First-principles data

We ran r2SCAN on Zr3Ti3NiAs2 (P-62m) and found that its enthalpy of formation is -0.85 eV/atom.

When Cu3AuF8 (P-1) is calculated with r2SCAN, the enthalpy of formation is -1.58 eV/atom.